DFT results

[DFT-r2SCAN] orthorhombic Zn2(OH)3Cl (#62): ΔE_f = -1.32 eV atom⁻¹
[r2SCAN+rVV10] monoclinic Cs3AsO3S (#11): energy above the hull (EAH) = 0.0 meV/atom, atomisation energy per atom = 3.87 eV atom⁻¹, ρ_calc = 4.55 g/cc
[DFT-r2SCAN] trigonal scandium tellurate (#150): electron density-of-states effective mass = 0.98 m_e, effective density of states at the conduction band edge at 300 K = 2.4e+19 cm⁻³, energy separation between the two lowest conduction bands = 0.30 eV, effective mass of holes = 11 m_e, hole DOS effective mass = 13 m_e, effective density of states for holes at T = 300 K = 1.2e+21 cm⁻³
[r2SCAN+rVV10] monoclinic La4B2CI5 (#12): DOS at the Fermi level = 0.11 per eV per atom
[DFT-r2SCAN] tetragonal Ru5Al4Sn (#123): 4d orbital population per Ru atom (occupied states) = 7.6, occupied Ru 4d band center relative to the Fermi level = -2.12 eV, 3p orbital population per Al atom (occupied states) = 2.0, occupied Al 3p band center relative to the Fermi level = -3.68 eV, 5s orbital population per Sn atom (occupied states) = 1.1, occupied Sn 5s band center relative to the Fermi level = -9.00 eV
[r2SCAN+rVV10] monoclinic Tl3OsBr2Cl6 (#12): separation of the two highest valence bands in the VBM spin channel = 0.06 eV
[r2SCAN+rVV10 shifted to the HSE06 gap] orthorhombic antimony sulfide bromide (#62): refractive index extrapolated to infinite wavelength = 2.84, optical dielectric constant = 8.05, real refractive index (589 nm) = 3.15, optical birefringence (λ → ∞) = 0.428, birefringence (λ = 589 nm) = 0.578, photon energy hν at the 1 per micron onset of direct absorption = 2.63 eV
[DFT-r2SCAN] hexagonal Er5Si3 (#193): λ at the reflectance dip = 520 nm, R at the reflectance dip = 45 %
[r2SCAN+rVV10] orthorhombic RbZnNpS3 (#63): average Rb Bader charge = 0.83 e, average Zn Bader charge = 0.84 e, average Np Bader charge = 1.87 e, average S Bader charge = -1.18 e
[r2SCAN+rVV10 shifted to the HSE06 gap] orthorhombic Sr2SiSe4 (#40): refractive index extrapolated to infinite wavelength = 2.29, optical dielectric constant = 5.23, real refractive index (589 nm) = 2.39, optical birefringence (λ → ∞) = 0.046, birefringence (λ = 589 nm) = 0.052, Abbe value = 16
[r2SCAN+rVV10] trigonal SnSb4Te7 (#164): computed direct band gap = 0.29 eV, computed SOC-corrected band gap = 0.08 eV
[DFT-r2SCAN] orthorhombic Ba5(BO3)3Cl (#20): Cl-site V_zz = -1.31 ×10²¹ V/m², asymmetry parameter of the electric field gradient at Cl = 0.89, magnitude of the Cl quadrupole coupling constant = 2.58 MHz, Cl NQR frequency ν_NQR (highest line) = 1.45 MHz
[DFT-r2SCAN] orthorhombic Ca6Au2Ga (#69): ħω_p (intraband, unscreened) = 3.01 eV, minimum Drude plasma frequency over polarization directions = 2.31 eV, lowest plasmon excitation energy = 10.23 eV, −ε_1/ε_2 at 633 nm = 1.4, solar absorptance α_s (opaque) = 30 %, visible light transmittance of a 10 nm film = 52 %
[r2SCAN shifted to the HSE06 gap] tetragonal NaMgAsO4 (#82): refractive index extrapolated to infinite wavelength = 1.54, optical dielectric constant = 2.38, real refractive index (589 nm) = 1.56, optical birefringence (λ → ∞) = 0.005, birefringence (λ = 589 nm) = 0.005, Abbe value = 55
[DFT-r2SCAN] hexagonal Zr6FeIn2 (#189): 4d orbital population per Zr atom (occupied states) = 3.0, occupied Zr 4d band center relative to the Fermi level = -1.44 eV, 3d orbital population per Fe atom (occupied states) = 6.8, occupied Fe 3d band center relative to the Fermi level = -2.09 eV, 5s orbital population per In atom (occupied states) = 1.2, occupied In 5s band center relative to the Fermi level = -5.83 eV
[DFT-r2SCAN] monoclinic Sc2Mo2Ge2C (#12): imaginary part of the interband dielectric function at 3 eV = 17, imaginary part of the interband dielectric function at 5 eV = 11
[DFT-r2SCAN] W2AlB (P63/mmc): resistivity × MFP, worst axis = 21.4 ×10⁻¹⁶ Ω m²
[DFT-r2SCAN] tetragonal TiMnCu4Al2 (#123): ΔE_f = -0.27 eV atom⁻¹
[r2SCAN+U shifted to the HSE06 gap] Ba2Ni3F10 (C2/m): photon energy hν at the 1 per micron onset of direct absorption = 6.28 eV, computed onset–gap separation (E_onset − E_gap) = 0.15 eV, photon energy hν at the 10 per micron onset of direct absorption = 6.81 eV, absorption coefficient at 589 nm from direct transitions = 0.00 per μm, ideal solar conversion efficiency of a 0.5 micron thick PV cell without phonon-assisted absorption = 0.0 %
[DFT-r2SCAN] scheelite-type sodium metaperiodate (#88): energy above the hull (EAH) = 111 meV/atom, atomisation energy per atom = 2.97 eV atom⁻¹, ρ_calc = 4.24 g/cc, ΔH_f (incl. SOC) = -0.677 eV atom⁻¹ [experimental value: density 4.174 g/cm³ (H0_4, tetragonal), formation enthalpy -429.3 kJ/mol (298.15 K)]
[DFT-r2SCAN] trigonal RbK2Gd(PO4)2 (#164): 4p orbital population per Rb atom (occupied states) = 6.0, Rb 4p-band center vs. VBM (occupied states) = -8.99 eV, 3p orbital population per K atom (occupied states) = 6.0, K 3p-band center vs. VBM (occupied states) = -11.74 eV, 5d orbital population per Gd atom (occupied states) = 1.3, Gd 5d-band center vs. VBM (occupied states) = -3.78 eV
[DFT-r2SCAN] orthorhombic La3Mg5 (#65): imaginary part of the interband dielectric function at 3 eV = 10, imaginary part of the interband dielectric function at 5 eV = 6.2
[DFT-r2SCAN] hexagonal potassium strontium fluorocarbonate (#187): K-site V_zz = -1.92 ×10²¹ V/m², asymmetry parameter of the electric field gradient at K = 0.00, magnitude of the K quadrupole coupling constant = 2.79 MHz, K NQR frequency ν_NQR (highest line) = 1.40 MHz, Sr-site V_zz = -2.68 ×10²¹ V/m², asymmetry parameter of the electric field gradient at Sr = 0.00
[DFT-r2SCAN] trigonal GdHoAg2O4 (#164): ΔE_f = -2.45 eV atom⁻¹
[DFT-r2SCAN] tetragonal Pd4Ag3 (#139) (remark: metallic, and in good metals electrons carry most of the heat): K/G = 3.01, longitudinal sound velocity v_L = 4.32 km s⁻¹, shear wave velocity = 2.07 km s⁻¹, average elastic wave velocity v_m = 2.33 km s⁻¹, Debye characteristic temperature = 276 K, theoretical minimum κ_L = 0.75 W/(m K)
[r2SCAN shifted to the HSE06 gap + SOC] cubic plumbous fluoride (#225): photon energy hν at the 10 per micron onset of direct absorption = 5.57 eV, absorption coefficient at 589 nm from direct transitions = 0.00 per μm, ideal solar conversion efficiency of a 0.5 micron thick PV cell without phonon-assisted absorption = 0.0 %
[DFT-r2SCAN] trigonal Ti4Ga2CN (#164) (remark: metallic, and in good metals electrons carry most of the heat): electronic heat conductivity λ_e at 300 K by the Wiedemann–Franz–Lorenz law = 22 W/(m K), K/G = 1.35, longitudinal sound velocity v_L = 7.51 km s⁻¹, shear wave velocity = 4.58 km s⁻¹, average elastic wave velocity v_m = 5.06 km s⁻¹, Debye characteristic temperature = 636 K, theoretical minimum κ_L = 1.7 W/(m K)
[DFT-r2SCAN] tetragonal HfPt6Sb (#123): DOS at E_F with SOC = 0.43 per eV per atom
[r2SCAN+rVV10] monoclinic ordered CuGaTe1.5S0.5 (#5): 3d orbital population per Cu atom (occupied states) = 9.8, Cu 3d-band center vs. VBM (occupied states) = -2.30 eV, 4s orbital population per Ga atom (occupied states) = 1.1, Ga 4s-band center vs. VBM (occupied states) = -7.65 eV, 4p orbital population per Ga atom (occupied states) = 1.8, 5s orbital population per Te atom (occupied states) = 1.7
[GW (G0W0@r2SCAN)] tetragonal double perovskite barium holmium tantalate (remark: 4f levels left out): computed direct band gap = 5.65 eV, QP weight at the VBM = 0.76, Z_CBM = 0.83, computed SOC-corrected band gap = 5.50 eV, computed minimum direct band gap with spin-orbit coupling = 5.54 eV
[DFT-r2SCAN] monoclinic Y2NiZn2 (#12): mean Bader atomic volume of yttrium = 17.3 Å3, mean Bader atomic volume of nickel = 20.1 Å3, mean Bader atomic volume of zinc = 23.1 Å3
[r2SCAN+rVV10] Sr3GeCl2 (Immm): ΔE_f = -1.77 eV atom⁻¹